BiGaTeO6 (space group P312); r2SCAN meta-GGA; root-mean-square displacement of bismuth along the c axis at 298 K: 0.076 Å; u_rms of Bi perpendicular to c at 298 K: 0.080 Å; root-mean-square displacement of gallium along the c axis at 298 K: 0.081 Å; u_rms of Ga perpendicular to c at 298 K: 0.064 Å; root-mean-square displacement of tellurium along the c axis at 298 K: 0.066 Å; u_rms of Te perpendicular to c at 298 K: 0.057 Å
NaSi2N3 (space group Cmc21); r2SCAN meta-GGA; root mean square displacement (RMSD) of N along the crystallographic a axis at 298 K: 0.064 Å; root-mean-square displacement of nitrogen atoms along b at 298 K: 0.065 Å; root-mean-square displacement of nitrogen along the c axis at 298 K: 0.064 Å
C12H24INaO6 (space group R-3); r²SCAN+rVV10; root-mean-square displacement of sodium along the c axis at 298 K: 0.129 Å; u_rms of Na perpendicular to c at 298 K: 0.127 Å; root-mean-square displacement of hydrogen along the c axis at 298 K: 0.220 Å; u_rms of H perpendicular to c at 298 K: 0.226 Å; root-mean-square displacement of carbon along the c axis at 298 K: 0.163 Å; u_rms of C perpendicular to c at 298 K: 0.169 Å
Lu5Ru2O12 (space group C2/m); r2SCAN meta-GGA; root mean square displacement (RMSD) of Lu along the crystallographic a axis at 298 K: 0.059 Å; root-mean-square displacement of lutetium atoms along b at 298 K: 0.064 Å; root-mean-square displacement of lutetium along the c axis at 298 K: 0.061 Å; root mean square displacement (RMSD) of Ru along the crystallographic a axis at 298 K: 0.051 Å; root-mean-square displacement of ruthenium atoms along b at 298 K: 0.051 Å; root-mean-square displacement of ruthenium along the c axis at 298 K: 0.056 Å
AgMgIrF6 (space group P-31c); r2SCAN meta-GGA; root-mean-square displacement of fluorine along the c axis at 298 K: 0.151 Å; u_rms of F perpendicular to c at 298 K: 0.127 Å
YAgHfS4 (space group Imma); r2SCAN meta-GGA; root mean square displacement (RMSD) of Hf along the crystallographic a axis at 298 K: 0.086 Å; root-mean-square displacement of hafnium atoms along b at 298 K: 0.103 Å; root-mean-square displacement of hafnium along the c axis at 298 K: 0.091 Å; root mean square displacement (RMSD) of S along the crystallographic a axis at 298 K: 0.092 Å; root-mean-square displacement of sulfur atoms along b at 298 K: 0.102 Å; root-mean-square displacement of sulfur along the c axis at 298 K: 0.097 Å
AgCrZrS4 (space group Imma); r2SCAN meta-GGA; root mean square displacement (RMSD) of Zr along the crystallographic a axis at 298 K: 0.131 Å; root-mean-square displacement of zirconium atoms along b at 298 K: 0.117 Å; root-mean-square displacement of zirconium along the c axis at 298 K: 0.117 Å; root mean square displacement (RMSD) of S along the crystallographic a axis at 298 K: 0.093 Å; root-mean-square displacement of sulfur atoms along b at 298 K: 0.103 Å; root-mean-square displacement of sulfur along the c axis at 298 K: 0.097 Å
LaPtSi2 (space group Cmcm); r2SCAN meta-GGA; root mean square displacement (RMSD) of La along the crystallographic a axis at 298 K: 0.070 Å; root-mean-square displacement of lanthanum atoms along b at 298 K: 0.071 Å; root-mean-square displacement of lanthanum along the c axis at 298 K: 0.071 Å; root mean square displacement (RMSD) of Pt along the crystallographic a axis at 298 K: 0.069 Å; root-mean-square displacement of platinum atoms along b at 298 K: 0.067 Å; root-mean-square displacement of platinum along the c axis at 298 K: 0.066 Å
CuBSe2 (space group C2/m); r2SCAN meta-GGA; root mean square displacement (RMSD) of Cu along the crystallographic a axis at 298 K: 0.096 Å; root-mean-square displacement of copper atoms along b at 298 K: 0.151 Å; root-mean-square displacement of copper along the c axis at 298 K: 0.174 Å; root mean square displacement (RMSD) of B along the crystallographic a axis at 298 K: 0.092 Å; root-mean-square displacement of boron atoms along b at 298 K: 0.109 Å; root-mean-square displacement of boron along the c axis at 298 K: 0.089 Å
BaSi6N8 (space group Imm2); r2SCAN meta-GGA; root mean square displacement (RMSD) of Ba along the crystallographic a axis at 298 K: 0.086 Å; root-mean-square displacement of barium atoms along b at 298 K: 0.084 Å; root-mean-square displacement of barium along the c axis at 298 K: 0.089 Å; root mean square displacement (RMSD) of Si along the crystallographic a axis at 298 K: 0.053 Å; root-mean-square displacement of silicon atoms along b at 298 K: 0.055 Å; root-mean-square displacement of silicon along the c axis at 298 K: 0.051 Å
SmZnPO (space group R-3m); r2SCAN meta-GGA; root-mean-square displacement of oxygen along the c axis at 298 K: 0.075 Å; u_rms of O perpendicular to c at 298 K: 0.079 Å
CaMnGe (space group P4/nmm); r2SCAN meta-GGA; root-mean-square displacement of calcium along the c axis at 298 K: 0.094 Å; u_rms of Ca perpendicular to c at 298 K: 0.094 Å; root-mean-square displacement of manganese along the c axis at 298 K: 0.086 Å; u_rms of Mn perpendicular to c at 298 K: 0.088 Å; root-mean-square displacement of germanium along the c axis at 298 K: 0.091 Å; u_rms of Ge perpendicular to c at 298 K: 0.082 Å
sodium tetrahydroxyzincate (space group P21/c); r2SCAN meta-GGA; root mean square displacement (RMSD) of Na along the crystallographic a axis at 298 K: 0.127 Å; root-mean-square displacement of sodium atoms along b at 298 K: 0.129 Å; root-mean-square displacement of sodium along the c axis at 298 K: 0.133 Å; root mean square displacement (RMSD) of Zn along the crystallographic a axis at 298 K: 0.110 Å; root-mean-square displacement of zinc atoms along b at 298 K: 0.119 Å; root-mean-square displacement of zinc along the c axis at 298 K: 0.107 Å
W2CoB2 (space group Immm); r2SCAN meta-GGA; root mean square displacement (RMSD) of W along the crystallographic a axis at 298 K: 0.044 Å; root-mean-square displacement of tungsten atoms along b at 298 K: 0.044 Å; root-mean-square displacement of tungsten along the c axis at 298 K: 0.042 Å; root mean square displacement (RMSD) of Co along the crystallographic a axis at 298 K: 0.056 Å; root-mean-square displacement of cobalt atoms along b at 298 K: 0.047 Å; root-mean-square displacement of cobalt along the c axis at 298 K: 0.050 Å
AgCuAl2S4 (space group I-42m); r2SCAN meta-GGA; root-mean-square displacement of sulfur along the c axis at 298 K: 0.096 Å; u_rms of S perpendicular to c at 298 K: 0.098 Å
CaHf(BO3)2 (space group R-3); r2SCAN meta-GGA; root-mean-square displacement of oxygen along the c axis at 298 K: 0.098 Å; u_rms of O perpendicular to c at 298 K: 0.079 Å
ZrRhSn (space group P-62c); r2SCAN meta-GGA; root-mean-square displacement of zirconium along the c axis at 298 K: 0.075 Å; u_rms of Zr perpendicular to c at 298 K: 0.079 Å; root-mean-square displacement of rhodium along the c axis at 298 K: 0.086 Å; u_rms of Rh perpendicular to c at 298 K: 0.071 Å; root-mean-square displacement of tin along the c axis at 298 K: 0.077 Å; u_rms of Sn perpendicular to c at 298 K: 0.071 Å
HgBi2 (space group P-3m1); r²SCAN+rVV10; root-mean-square displacement of mercury along the c axis at 298 K: 0.145 Å; u_rms of Hg perpendicular to c at 298 K: 0.164 Å; root-mean-square displacement of bismuth along the c axis at 298 K: 0.143 Å; u_rms of Bi perpendicular to c at 298 K: 0.135 Å
Zr3Ni4Bi4 (space group I-42m); r2SCAN meta-GGA; root-mean-square displacement of zirconium along the c axis at 298 K: 0.069 Å; u_rms of Zr perpendicular to c at 298 K: 0.068 Å; root-mean-square displacement of nickel along the c axis at 298 K: 0.076 Å; u_rms of Ni perpendicular to c at 298 K: 0.075 Å; root-mean-square displacement of bismuth along the c axis at 298 K: 0.074 Å; u_rms of Bi perpendicular to c at 298 K: 0.074 Å
SrYCuS3 (space group P21/m); r2SCAN meta-GGA; root mean square displacement (RMSD) of Sr along the crystallographic a axis at 298 K: 0.096 Å; root-mean-square displacement of strontium atoms along b at 298 K: 0.085 Å; root-mean-square displacement of strontium along the c axis at 298 K: 0.102 Å; root mean square displacement (RMSD) of Y along the crystallographic a axis at 298 K: 0.084 Å; root-mean-square displacement of yttrium atoms along b at 298 K: 0.075 Å; root-mean-square displacement of yttrium along the c axis at 298 K: 0.089 Å
CoCrS3 (space group P21/m); r2SCAN meta-GGA; root mean square displacement (RMSD) of S along the crystallographic a axis at 298 K: 0.074 Å; root-mean-square displacement of sulfur atoms along b at 298 K: 0.072 Å; root-mean-square displacement of sulfur along the c axis at 298 K: 0.081 Å
Sr2PN3 (space group Cmce); r2SCAN meta-GGA; root mean square displacement (RMSD) of Sr along the crystallographic a axis at 298 K: 0.075 Å; root-mean-square displacement of strontium atoms along b at 298 K: 0.081 Å; root-mean-square displacement of strontium along the c axis at 298 K: 0.075 Å; root mean square displacement (RMSD) of P along the crystallographic a axis at 298 K: 0.056 Å; root-mean-square displacement of phosphorus atoms along b at 298 K: 0.061 Å; root-mean-square displacement of phosphorus along the c axis at 298 K: 0.057 Å
CsGdZnSe3 (space group Cmcm); r²SCAN+rVV10; root mean square displacement (RMSD) of Cs along the crystallographic a axis at 298 K: 0.133 Å; root-mean-square displacement of cesium atoms along b at 298 K: 0.129 Å; root-mean-square displacement of cesium along the c axis at 298 K: 0.184 Å; root mean square displacement (RMSD) of Gd along the crystallographic a axis at 298 K: 0.088 Å; root-mean-square displacement of gadolinium atoms along b at 298 K: 0.123 Å; root-mean-square displacement of gadolinium along the c axis at 298 K: 0.091 Å
FeTh2S5 (space group C2/c); r2SCAN meta-GGA; root mean square displacement (RMSD) of Fe along the crystallographic a axis at 298 K: 0.107 Å; root-mean-square displacement of iron atoms along b at 298 K: 0.105 Å; root-mean-square displacement of iron along the c axis at 298 K: 0.108 Å; root mean square displacement (RMSD) of Th along the crystallographic a axis at 298 K: 0.080 Å; root-mean-square displacement of thorium atoms along b at 298 K: 0.089 Å; root-mean-square displacement of thorium along the c axis at 298 K: 0.078 Å